First-principles data

Task: estimate the DFT (r2SCAN) result for LaGa2Al4 in Cmmm.
Answer: mean atoms-in-molecules (AIM) basin volume for La 23.1 Å^3, mean atoms-in-molecules (AIM) basin volume for Ga 25.2 Å^3 and mean atoms-in-molecules (AIM) basin volume for Al 15.2 Å^3

Q: What does DFT (r2SCAN) give for PtRu₃Si₄Y₂ in P-4m2?
A: The average volume per atom is 17 Å³/atom.

Task: estimate the r2SCAN+rVV10 shifted to the HSE06 gap result for Rb₂STe₂V in P-1.
Answer: calculated excess of the optical onset over the energy gap 0.09 eV, photon energy hν at the 10 per micron onset of direct absorption 2.48 eV, coefficient of direct absorption for 589 nm light 2.3 per μm and ideal solar cell efficiency for a 0.5 μm thick absorber with direct absorption only 17.3 %

Q: What does DFT (r2SCAN) give for Ga₂MnPd₆ in C2/m?
A: The plasma frequency is 4.23 eV, the rms electron group velocity at E_F is 4.76 ×10⁵ m/s, the λ × ρ_0 is 14.6 ×10⁻¹⁶ Ω m², the lowest plasma frequency ω_p is 4.02 eV, the plasma frequency along the direction where it is highest is 4.33 eV and the best-axis ρλ is 13.1 ×10⁻¹⁶ Ω m².

Q: What does r2SCAN+rVV10 give for As₃Cd₄Rb in R-3m?
A: The NN Cd–As separation is 2.65 Å and the NN Rb–As separation is 3.50 Å.

Task: estimate the hybrid DFT (HSE06) result for AuCuK₄Sb₂ in C2/m.
Answer: calculated smallest direct gap 1.81 eV, bandgap calculated with spin–orbit coupling (SOC) 1.56 eV and calculated minimum direct band gap with spin-orbit coupling 1.75 eV

Task: estimate the DFT (r2SCAN) result for CaSn in I4/mmm.
Answer: Re(ε) at 633 nm -2.1 and Im(ε) at 633 nm 16

Q: What does DFT (r2SCAN) give for NdCoSi in P4/nmm?
A: The elastic constant C11 is 167 GPa, the elastic constant C12 is 25.1 GPa, the elastic constant C13 is 52.2 GPa, the elastic constant C33 is 65.9 GPa, the elastic constant C44 is 34.6 GPa and the elastic constant C66 is 87.6 GPa.

Q: What does DFT (r2SCAN) give for NSc₃Zn₃ in Fd-3m?
A: The K_0 is 112 GPa.

Task: estimate the DFT (r2SCAN) result for Sr2Pd4ZnGe3 in P-4m2.
Answer: V_zz(Sr) -0.93 ×10²¹ V/m², quadrupole asymmetry parameter for strontium 0.02, magnitude of the Sr quadrupole coupling constant 6.83 MHz, highest ν_NQR(Sr) 1.14 MHz, V_zz(Zn) 3.35 ×10²¹ V/m² and quadrupole asymmetry parameter for zinc 0.00

Q: What does r2SCAN+U+rVV10 give for CdI₈Mn₃ in R-3m?
A: The calculated bandgap energy is 2.1 eV.

Task: estimate the DFT (r2SCAN) result for B₁₀RhY₂ in Pbam.
Answer: plasma frequency 3.31 eV, rms electron group velocity at E_F 5.26 ×10⁵ m/s, λ × ρ_0 25.0 ×10⁻¹⁶ Ω m², lowest plasma frequency ω_p 2.71 eV, plasma frequency along the direction where it is highest 4.08 eV and best-axis ρλ 17.6 ×10⁻¹⁶ Ω m²

Q: What does DFT (r2SCAN) give for Ba₂Ca₆Sr₅ in Pbam?
A: The calculated bandgap energy is 0.0 eV.

Task: estimate the r2SCAN shifted to the HSE06 gap+SOC result for IrBiAs in P21/c.
Answer: long-wavelength index of refraction 5.25, clamped-ion dielectric permittivity ε(∞) 27.5, optical constant n at 589 nm 4.55, Δn(λ → ∞) 0.784, optical anisotropy Δn (589 nm) 0.758 and photon energy hν at the 1 per micron onset of direct absorption 0.52 eV

Task: estimate the hybrid DFT (HSE06) result for CrMoO₆Ta in C2/c.
Answer: calculated bandgap energy 1.2 eV

Q: What does DFT (r2SCAN) give for Ge₄La₃Ni₂Pt₂ in Immm?
A: The ε″ (interband, 3 eV) is 12 and the ε″ (interband, 5 eV) is 9.0.

Q: What does DFT (r2SCAN) give for CuLa₂Pd₄Zn₃ in P-4m2?
A: The plasma frequency is 4.15 eV, the rms electron group velocity at E_F is 5.24 ×10⁵ m/s, the λ × ρ_0 is 16.3 ×10⁻¹⁶ Ω m², the lowest plasma frequency ω_p is 3.78 eV, the plasma frequency along the direction where it is highest is 4.32 eV and the best-axis ρλ is 15.3 ×10⁻¹⁶ Ω m².

Task: estimate the DFT (r2SCAN) result for Co₆Sn₆Y in P6/mmm.
Answer: V_zz(Y) -2.46 ×10²¹ V/m², quadrupole asymmetry parameter for yttrium 0.00, V_zz(Co) 5.43 ×10²¹ V/m², quadrupole asymmetry parameter for cobalt 0.88, magnitude of the Co quadrupole coupling constant 55.2 MHz and highest ν_NQR(Co) 10.8 MHz

Q: What does hybrid DFT (HSE06) give for Mg2PBr in R-3m?
A: The calculated bandgap energy is 1.9 eV.

Task: estimate the DFT (r2SCAN) result for Co₂MgTa in Fm-3m.
Answer: mean atoms-in-molecules (AIM) basin volume for Mg 4.9 Å^3, mean atoms-in-molecules (AIM) basin volume for Ta 16.1 Å^3 and mean atoms-in-molecules (AIM) basin volume for Co 17.0 Å^3

Q: What does r2SCAN+U give for AgAuNiO₄ in Imma?
A: The elastic constant C11 is 153 GPa, the elastic constant C12 is 112 GPa, the elastic constant C13 is 113 GPa, the elastic constant C22 is 242 GPa, the elastic constant C23 is 135 GPa and the elastic constant C33 is 154 GPa.

Task: estimate the DFT (r2SCAN) result for HfPdPt2 in P4/mmm.
Answer: mean atoms-in-molecules (AIM) basin volume for Hf 11.7 Å^3, mean atoms-in-molecules (AIM) basin volume for Pd 15.5 Å^3 and mean atoms-in-molecules (AIM) basin volume for Pt 18.4 Å^3

Q: What does DFT (r2SCAN) give for BaNd₂O₄ in Pnma?
A: The K_0 is 102 GPa.

Task: estimate the DFT (r2SCAN) result for BaInMg₂Rh in P4/mmm.
Answer: L* 72, colour parameter a* -2, b* -5 and C*_ab 5

Q: What does DFT (r2SCAN) give for Au₇Ca₂Zn₁₂ in P-3?
A: The n(Au 5d) per atom summed over filled states is 9.8, the gold 5d band centre (filled states only, Fermi level at zero) is -5.12 eV, the n(Zn 3d) per atom summed over filled states is 10 and the zinc 3d band centre (filled states only, Fermi level at zero) is -7.57 eV.

Q: What does r2SCAN+U give for B₅CoO₁₀Y in P2₁/c?
A: The valence-band separation E_v1 − E_v2 within the VBM spin channel is 0.00 eV and the energy distance to the opposite-spin VBM is 0.10 eV.

Q: What does r2SCAN+rVV10 give for C₁₁H₁₃NO₃ in P-1?
A: The calculated bandgap energy is 3.7 eV.

Task: estimate the DFT (r2SCAN) result for AgAu₄Sb in Cmmm.
Answer: n(Sb 5p) per atom summed over filled states 3.4 and antimony 5p band centre (filled states only, Fermi level at zero) -4.48 eV

Task: estimate the DFT (r2SCAN) result for AuGaLa₆ in I4/mmm.
Answer: average Bader charge of La 0.49 e, average Bader charge of Au -1.55 e and average Bader charge of Ga -1.38 e

Q: What does DFT (r2SCAN) give for Al₂Cu₂Se₃Te in C2?
A: The bandgap pressure coefficient α_P is 52.7 meV/GPa, the calculated V(dE_g/dV) is -3.52 eV, the calculated a_V (lowest direct gap) is -3.52 eV and the modulus of hydrostatic compression is 66.9 GPa.

Q: What does r2SCAN+U give for NiO₉Ru₂Sr₃ in P-3m1?
A: The magnetic moment is 0.0 μ_B/atom.

Task: estimate the DFT (r2SCAN) result for PPdY in Pnma.
Answer: ε″ (interband, 0.5 eV) 7.2, ε″ (interband, 0.75 eV) 11, ε″ (interband, 1 eV) 12, ε″ (interband, 1.25 eV) 9.6, ε″ (interband, 1.5 eV) 12 and ε″ (interband, 2 eV) 16